When TaZr₄N₄ in I4/m is calculated with SOGGA, the optical reflectivity at a wavelength of 589 nm is 62.35 %, the n(589 nm) is 2.820, the imaginary part of the refractive index at 589 nm is 3.920, the n(193 nm) is 2.263 and the imaginary part of the refractive index at 193 nm is 1.667.
When TiZr₂MoN₂ in Amm2 is calculated with r²SCAN, the optical reflectivity at a wavelength of 589 nm is 51.82 %, the n(589 nm) is 3.264, the imaginary part of the refractive index at 589 nm is 2.986, the n(193 nm) is 1.821 and the imaginary part of the refractive index at 193 nm is 2.222.
We ran r²SCAN on T′-La2CuO4 in I4/mmm and found that its optical reflectivity at a wavelength of 589 nm is 7.606 %, its n(589 nm) is 1.715, its imaginary part of the refractive index at 589 nm is 0.231, its n(193 nm) is 2.389 and its imaginary part of the refractive index at 193 nm is 0.999.
When NiCuRh₈ in P4/mmm (external pressure of 4 GPa) is calculated with GGA-PBEsol, the optical reflectivity at a wavelength of 589 nm is 80.45 %, the n(589 nm) is 2.113, the imaginary part of the refractive index at 589 nm is 5.792, the n(193 nm) is 0.777 and the imaginary part of the refractive index at 193 nm is 2.053.
We ran r²SCAN on Ag₄Mg₂Ca in I4/mmm (with the lattice vectors of BaMg₂Ag₄) and found that its optical reflectivity at a wavelength of 589 nm is 81.08 %, its n(589 nm) is 0.913, its imaginary part of the refractive index at 589 nm is 3.957, its n(193 nm) is 0.722 and its imaginary part of the refractive index at 193 nm is 1.255.
We ran r²SCAN on TiRuIr2Si5 in P3m1 (on the lattice of TiRuNi2Si5) and found that its optical reflectivity at a wavelength of 589 nm is 45.94 %, its n(589 nm) is 2.431, its imaginary part of the refractive index at 589 nm is 2.493, its n(193 nm) is 2.665 and its imaginary part of the refractive index at 193 nm is 2.017.
We ran DD-RSH-CAM on YLiO₂ in P4/nmm and found that its optical reflectivity at a wavelength of 589 nm is 7.923 %, its n(589 nm) is 1.784, its imaginary part of the refractive index at 589 nm is 0.000, its n(193 nm) is 2.091 and its imaginary part of the refractive index at 193 nm is 0.046.
When Hf2ZrSiS8 in P-42m is calculated with HSE12s, the optical reflectivity at a wavelength of 589 nm is 30.62 %, the n(589 nm) is 3.395, the imaginary part of the refractive index at 589 nm is 0.508, the n(193 nm) is 2.059 and the imaginary part of the refractive index at 193 nm is 2.244.
When MoV₂S₂Se₄ in P3m1 is calculated with DFT-LDA (remark: doubtful), the optical reflectivity at a wavelength of 589 nm is 39.87 %, the n(589 nm) is 4.088, the imaginary part of the refractive index at 589 nm is 1.143, the n(193 nm) is 1.331 and the imaginary part of the refractive index at 193 nm is 1.745.
When La₂CoC₂ in I4/mmm is calculated with GGA-PBEsol, the optical reflectivity at a wavelength of 589 nm is 47.05 %, the n(589 nm) is 3.173, the imaginary part of the refractive index at 589 nm is 2.560, the n(193 nm) is 1.868 and the imaginary part of the refractive index at 193 nm is 1.387.
When VNi₃Pt₃Si₂ in I4̄m2 (external pressure of 6 GPa) is calculated with GGA-PBEsol, the optical reflectivity at a wavelength of 589 nm is 65.81 %, the n(589 nm) is 2.952, the imaginary part of the refractive index at 589 nm is 4.349, the n(193 nm) is 1.360 and the imaginary part of the refractive index at 193 nm is 2.044.
When PbGe₂Si₅ in Pmm2 (external pressure of 4 GPa) is calculated with GGA-PBEsol, the optical reflectivity at a wavelength of 589 nm is 46.63 %, the n(589 nm) is 5.083, the n(193 nm) is 0.761 and the imaginary part of the refractive index at 193 nm is 2.587.
We ran GGA-PBEsol on SnGaCuSe₄ in Imma (with the lattice vectors of CuAlSnSe₄) and found that its optical reflectivity at a wavelength of 589 nm is 34.54 %, its n(589 nm) is 3.649, its imaginary part of the refractive index at 589 nm is 0.826, its n(193 nm) is 1.619 and its imaginary part of the refractive index at 193 nm is 2.239.
When Mo₂CrSi₂C₅ in P3m1 is calculated with GGA-PBEsol, the optical reflectivity at a wavelength of 589 nm is 41.71 %, the n(589 nm) is 2.780, the imaginary part of the refractive index at 589 nm is 2.188, the n(193 nm) is 1.862 and the imaginary part of the refractive index at 193 nm is 1.754.
When MnBO₃ in R3̄c (with the lattice vectors of YbBO₃) is calculated with GGA-PBEsol, the optical reflectivity at a wavelength of 589 nm is 12.36 %, the n(589 nm) is 1.672, the imaginary part of the refractive index at 589 nm is 0.701, the n(193 nm) is 1.518 and the imaginary part of the refractive index at 193 nm is 0.447.
We ran HSE06+BSE on YAlO2S in P4mm (-3.6% biaxial strain in the (001) plane) and found that its optical reflectivity at a wavelength of 589 nm is 14.96 % and its n(589 nm) is 2.262.
When IrMg₃O₆ in R3̄ (+1% (0001) biaxial strain) is calculated with r²SCAN, the optical reflectivity at a wavelength of 589 nm is 31.70 %, the n(589 nm) is 1.616, the imaginary part of the refractive index at 589 nm is 1.619, the n(193 nm) is 2.044 and the imaginary part of the refractive index at 193 nm is 1.149.
We ran HSE12 on Ba2SrIn3Ge3H3 in R3 and found that its optical reflectivity at a wavelength of 589 nm is 39.20 %, its n(589 nm) is 4.206, its imaginary part of the refractive index at 589 nm is 0.755, its n(193 nm) is 0.913 and its imaginary part of the refractive index at 193 nm is 2.061.
We ran HSE06+BSE on CuPN2 in I-42d and found that its optical reflectivity at a wavelength of 589 nm is 17.28 % and its n(589 nm) is 2.423.
When SrTiO3 in Imma is calculated with GGA-PBEsol (remark: doubtful: two programs disagree under PBEsol), the optical reflectivity at a wavelength of 589 nm is 23.88 % and the imaginary part of the refractive index at 193 nm is 0.738.
We ran HSE on ZnCoCa₂O₂S₂ in P3m1 and found that its optical reflectivity at a wavelength of 589 nm is 12.56 %, its n(589 nm) is 2.098, its imaginary part of the refractive index at 589 nm is 0.000, its n(193 nm) is 2.693 and its imaginary part of the refractive index at 193 nm is 0.992.
When Li8Ag in I4/mmm is calculated with GGA-PBEsol, the optical reflectivity at a wavelength of 589 nm is 92.54 %, the n(589 nm) is 0.207, the imaginary part of the refractive index at 589 nm is 3.104, the n(193 nm) is 0.535 and the imaginary part of the refractive index at 193 nm is 0.963.
We ran GGA-PBEsol on Al₂PtIrMg₄ in P6̄m2 (external pressure of 4 GPa) and found that its optical reflectivity at a wavelength of 589 nm is 52.51 %, its n(589 nm) is 3.177, its imaginary part of the refractive index at 589 nm is 3.052, its n(193 nm) is 1.293 and its imaginary part of the refractive index at 193 nm is 1.812.
When TiK₂FCl₄ in P4/mmm is calculated with GGA-PBEsol, the optical reflectivity at a wavelength of 589 nm is 8.122 %, the n(589 nm) is 1.797, the imaginary part of the refractive index at 589 nm is 0.004, the n(193 nm) is 1.818 and the imaginary part of the refractive index at 193 nm is 0.539.